| Crystal | Space group | Theory | e-ph coupling parameter for 0.05 excess electrons per atom using the r²SCAN functional | Logarithmic average phonon frequency ω_log at a doping of 0.05 electrons per atom in r2SCAN [meV] | r2SCAN superconducting transition temperature from anisotropic theory with 0.05 added electrons per atom [K] | r2SCAN superconducting transition temperature at a doping of 0.05 electrons per atom [K] |
|---|---|---|---|---|---|---|
| monoclinic Ag2PbO2 | C2/c | r²SCAN | 0.495 | 16.5 | 1.8 | 1.7 |
| Na2HgO2 | I4/mmm | r²SCAN | 0.216 | 22.3 | 0.0 | 0.0 |
| InAlO3 | P63/mmc | r²SCAN | 0.275 | 43.7 | 0.0 | 0.0 |
| orthorhombic CdGaON | Pca2_1 | r²SCAN | 0.275 | 21.6 | 0.0 | 0.0 |